Computed values

* (0001) face of alpha-quartz SiO$_2$ bearing 9.7 geminal silanols per square nanometer, etch step (*O)2SiF2 + HBr(g) → (*O)SiBrF2 + *OH (HBr breaking the Si-O back bond), cell area 1.44 nm²: r²SCAN+rVV10 vacuum-aligned HOMO level of the starting slab -8.17 eV, LUMO level of the slab before the etch step (E$_{vac}$ = 0) -1.95 eV, change in outward dipole moment per cell from the initial surface to the transition state -0.19 e Å
* β-Si$_3$N$_4$(0001) surface with 6.0 OH groups and 6.0 NH groups per nm², etch step (*N)2(*NH)Si(OH) + HF(g) → (*N)2SiF(OH)···*NH2 (HF adding across the Si-N back bond (to *NH)), cell area 1.50 nm²: r²SCAN+rVV10 (remark: one edge is a state of the slab's back; the surface is metastable, as it has a lower form) vacuum-aligned HOMO level of the starting slab -6.62 eV, LUMO level of the slab before the etch step (E$_{vac}$ = 0) -1.99 eV
* hydroxylated monoclinic HfO$_2$(001), with 7.6 bridging OH per nm², after replacing 3.8 OH per nm² by Cl, 1.05 nm² supercell: HSE06//r²SCAN+rVV10 valence band edge of the slab, referenced to the vacuum level -8.20 eV, E$_{CBM}$ − E$_{vac}$ of the slab -2.72 eV
* Si(110), with one H on each top Si atom, etch step (*Si)(*SiH)SiF2 + HF(g) + NH3(g) → (*SiH)SiF3 + *SiH + NH3(g) (HF breaking the Si-Si back bond, with NH3 as the proton's relay; once the site has reacted with 1 HF), 1.25 nm² cell: r²SCAN+rVV10 (remark: its k-points omit Γ, so the gap may be too wide) vacuum-aligned HOMO level of the starting slab -5.50 eV, LUMO level of the slab before the etch step (E$_{vac}$ = 0) -3.45 eV, E$_{HOMO}$ − E$_{vac}$ of the slab (after the step, any gaseous product desorbed) -5.77 eV, E$_{LUMO}$ − E$_{vac}$ of the slab (after the step, any gaseous product desorbed) -3.66 eV
* chlorinated α-Al2O3(0001), with 5.1 terminal Cl and 5.1 bridging OH per nm², etch step *AlCl + *O + HF(g) + H2O(g) → *AlCl-F + *O-H + H2O(g) (HF splitting its H-F bond over AlCl and O, with H2O as the proton's relay), 1.37 nm² cell: r²SCAN+rVV10 vacuum-aligned HOMO level of the starting slab -8.77 eV, LUMO level of the slab before the etch step (E$_{vac}$ = 0) -2.81 eV, E$_{HOMO}$ − E$_{vac}$ of the slab (after the step, any gaseous product desorbed) -8.73 eV, E$_{LUMO}$ − E$_{vac}$ of the slab (after the step, any gaseous product desorbed) -2.90 eV
* HF/anatase-TiO$_2$(101) (coverage 0.9 nm⁻², clean starting surface), 1.16 nm² supercell: HSE06//r²SCAN+rVV10 valence band edge of the slab, referenced to the vacuum level -8.59 eV, E$_{CBM}$ − E$_{vac}$ of the slab -4.70 eV